{"formula": "Si", "case": "Pb on a lattice site (PbSi)", "xc": "DD-RSH-CAM", "remark": "this charge state isn't settled", "dNN(Pb–Si) at q = +1 [Å]": 2.57, "off-center distance of the Pb dopant, charge state +1 [Å]": 0.06}